DFT results

Formula  Symmetry  Case  Theory  Result
tetragonal Ag2CdSiSe4  I-42m  mercury substitutional on silver, 1 in every 8 substituted  PBEsol  calculated gap between filled and empty levels 0.000 eV
rhombohedral Y3VO6  R-3  -  B1WC  calculated gap between filled and empty levels 2.334 eV; largest spin moment on one atom 1.852 μB
orthorhombic Cd6S5Se  Pmmm  neutral native cadmium interstitial, 24-site supercell  PBEsol  calculated gap between filled and empty levels 0.000 eV
monoclinic In2Ga3As3Sb2  Cm  neutral gallium-on-indium antisite, 30-site supercell  HSE06  calculated gap between filled and empty levels 0.163 eV
trigonal LaNiO6At  P312  neutral hydrogen interstitial, 27-site supercell  SCAN0  calculated gap between filled and empty levels 1.920 eV; net spin moment of the cell 1 μB
Sn3Ge8Si  P3m1  -  LDA  calculated gap between filled and empty levels 0.000 eV
trigonal Ca6Sn2O  P-3m1  neutral tin-on-calcium antisite, 27-site supercell  r2SCAN  calculated gap between filled and empty levels 0.120 eV
monoclinic CdSnSiO5  C2/c  neutral silicon vacancy, 48-site supercell  DD-RSH-CAM  calculated gap between filled and empty levels 2.328 eV; net spin moment of the cell 2 μB; largest spin moment on one atom 0.517 μB
Pb8S5SeTe2  P2/m  neutral Te-on-S antisite (site 3 of 3), 32-atom cell  LDA  calculated gap between filled and empty levels 0.163 eV
monoclinic LuVO4  C2/c  iridium substitutional on vanadium, 1 in every 4 substituted  OFR2  calculated gap between filled and empty levels 0.268 eV
tetragonal Cd2HgTe3  P-4m2  -  optB88-vdW  calculated gap between filled and empty levels 0.142 eV
hexagonal Cd2HgS3  P63mc  antimony substitutional on cadmium (site 2 of 2), 1 in every 12 substituted  PBEsol  calculated gap between filled and empty levels 0.000 eV
wolframite-type InVO4  -  phosphorus substitutional on oxygen (2-fold site), 12.5% P doping  HISS  calculated gap between filled and empty levels 2.012 eV; net spin moment of the cell 1 μB; largest spin moment on one atom 0.805 μB
sylvanite AuAgTe4  -  neutral tellurium vacancy (4-fold site), 24-site supercell  optB88-vdW  calculated gap between filled and empty levels 0.000 eV
tetragonal IrAl3  P42/mnm  platinum substitutional on iridium, 1 in every 8 substituted  HSE06  calculated gap between filled and empty levels 0.000 eV
monoclinic Cd2Hg2S3Te  Pm  neutral mercury-on-tellurium antisite, 32-site supercell  LDA  calculated gap between filled and empty levels 0.190 eV